Q: What does r2SCAN give for neutral Cu_Te in a sheet of Cl6 Cu2 Te1 (36-site supercell, all Δμ = 0 relative to the elemental phases)?
A: The E_f is 0.25 eV.

Task: estimate the r2SCAN result for neutral V_Y in tetragonal Cu3 Ga4 Pd1 Y2 (space group P-4m2, #115) (30-site supercell, all Δμ = 0 relative to the elemental phases).
Answer: E_f 4.11 eV

Q: What does MACE-MPA-0 (machine-learned potential) give for neutral Ni_In in hexagonal In1 Ni2 Y1 (space group P63/mmc, #194) (32-site supercell, all Δμ = 0 relative to the elemental phases)?
A: The E_f is 0.80 eV.

Task: estimate the PBEsol result for a neutral Sn interstitial in Sr5Pd2Sn (space group Fmmm) (32-atom cell, from the pure elements) (remark: doubtful: a label or description may not fit the structure that was computed).
Answer: E_f -0.28 eV

Q: What does r2SCAN give for neutral V_Co (site 2 of 3) in orthorhombic Co5 Ga3 (space group Cmmm, #65) (Co-rich limit, 32-atom supercell)?
A: The E_f is 0.63 eV.

Q: What does r2SCAN give for neutral V_As (site 2 of 3) in orthorhombic Al6 As3 P2 Sb1 (space group Pmm2, #25) (24-site supercell, all Δμ = 0 relative to the elemental phases)?
A: The E_f is 4.34 eV.

Q: What does HSE06+D3(BJ) give for neutral V_Se (site 2 of 8) in trigonal Se8 Sn1 Ta1 Ti2 (space group P3m1, #156) (36-site supercell, all Δμ = 0 relative to the elemental phases) (remark: doubtful: it includes the strain energy of another functional's geometry)?
A: The E_f is 1.63 eV.

Task: estimate the PBEsol result for neutral V_As (site 1 of 2) in tetragonal cadmium diarsenide (CdAs2) (space group P41212, #92) (As-rich limit, 24-atom supercell).
Answer: E_f 1.49 eV